First-principles data

We ran Boltzmann equation in r2SCAN on VO2(B) [C2/m] and found that its fraction of the phonon thermal conductivity carried by interband tunneling at 300 K (r2SCAN BTE) is 6.17 % and its mean phonon Γ/ω at 300 K (r2SCAN BTE) is 2.19 %.
We ran Boltzmann equation in r2SCAN on SrY2S4 [No. 62] and found that its fraction of the phonon thermal conductivity carried by interband tunneling at 300 K (r2SCAN BTE) is 10.02 %, its κph anisotropy ratio (max/min, 300 K, r2SCAN-BTE) is 2.75, its 300 K lattice thermal conductivity (LTC) in the lowest-κ direction from r2SCAN Boltzmann transport calculations is 1.44 W m-1 K-1, its mean phonon Γ/ω (r2SCAN, 300 K) is 1.9 % and its r2SCAN BTE lattice thermal conductivity at 300 K, averaged over x, y and z is 2.49 W m-1 K-1.
When Cu2MgSiTeSe3 [No. 8] is calculated with Boltzmann equation in r2SCAN, the fraction of the phonon thermal conductivity carried by interband tunneling at 300 K (r2SCAN BTE) is 2.34 %, the κph anisotropy ratio (max/min, 300 K, r2SCAN-BTE) is 1.17, the 300 K lattice thermal conductivity (LTC) in the lowest-κ direction from r2SCAN Boltzmann transport calculations is 4.02 W m-1 K-1, the mean phonon Γ/ω (r2SCAN, 300 K) is 2.2 % and the r2SCAN BTE lattice thermal conductivity at 300 K, averaged over x, y and z is 4.32 W m-1 K-1.
When wurtzite-derived Mg2SbN3 [No. 36] is calculated with Boltzmann equation in r2SCAN+rVV10, the fraction of the phonon thermal conductivity carried by interband tunneling at 300 K (r2SCAN BTE) is 0.36 %, the κph anisotropy ratio (max/min, 300 K, r2SCAN-BTE) is 1.27, the 300 K lattice thermal conductivity (LTC) in the lowest-κ direction from r2SCAN Boltzmann transport calculations is 38.51 W m-1 K-1, the mean phonon Γ/ω at 300 K (r2SCAN BTE) is 0.48 % and the r2SCAN BTE lattice thermal conductivity at 300 K, averaged over x, y and z is 42.25 W m-1 K-1.